* PtPd$_{3}$Ni$_{2}$Si$_{3}$ [Amm2, orthorhombic]: GGA-PBE (remark: doubtful: it includes the strain energy of another functional's geometry) ΔH$_{f}$ -0.62 eV per atom
* BaHfO2 [R3m], (11-20) surface, 7.3 Å film: LDA density of electronic states g(E) within roughly 0.2 eV on either side of the Fermi level 0.639 states/eV per atom
* dicesium trisulfide(100) slab [Cmc2$_{1}$, orthorhombic], t$_{film}$ = 11.4 Å: r²SCAN specific surface energy 0.20 J/m^2
* MnP-type palladium monosilicide(001) slab [Pnma, orthorhombic], t$_{film}$ = 9.1 Å: GGA-PBEsol specific surface energy 1.80 J/m^2
* ScCu$_{2}$InO$_{4}$ [C2/m, monoclinic]: MACE-MPA-0 (machine-learned potential) compression modulus 118 GPa
* HfZrMo$_{3}$W [R3m, rhombohedral]: SevenNet-0 (machine-learned potential) shear sound speed (polycrystalline) 1.849 km s⁻¹, Debye temperature from elastic constants 236.3 K
* lanthanum yttriate [P-3m1, trigonal], N$_{\mathrm{O}}$ defect (next to 4 Y), 1-in-18 replacement: LDA total spin moment per cell 1 Bohr magnetons, maximum spin magnetic moment on a single atom 0.499 Bohr magnetons
* BaFe$_{2}$P$_{2}$(101) slab [I4/mmm, tetragonal], t$_{film}$ = 10.8 Å: GGA-PBEsol (remark: doubtful) work function 4.27 eV